DFT results

When a bilayer of GaSe-type Ga2SSe (S-Ga-Ga-Se from the bottom) on GaS in AbbA AccA stacking (stacking sequence read from the bottom up, capital letters denote anions, lattice-matched by strain) is calculated with rev-vdW-DF2 (remark: not checked against measurements), the electrostatic potential jump from the vacuum below to the vacuum above is 249.4 mV.